| formula | symmetry | system | functional | remark | transverse orbital magnetoresistance Δρ/ρ (averaged over three axes, with field times mean free path at 100 T nm) [%] | transverse orbital magnetoresistance Δρ/ρ (averaged over three axes, with field times mean free path at 1000 T nm) [%] | longitudinal orbital magnetoresistance Δρ/ρ (averaged over three axes, with field times mean free path at 100 T nm) [%] | longitudinal orbital magnetoresistance Δρ/ρ (averaged over three axes, with field times mean free path at 1000 T nm) [%] |
|---|---|---|---|---|---|---|---|---|
| InLa2Ni2 | P4/mbm, no. 127 | cell and coordinates from the r²SCAN meta-GGA | r2SCAN + Boltzmann transport with a constant mean free path | not checked against measurements | 3.2 | 65 | 1.7 | 25 |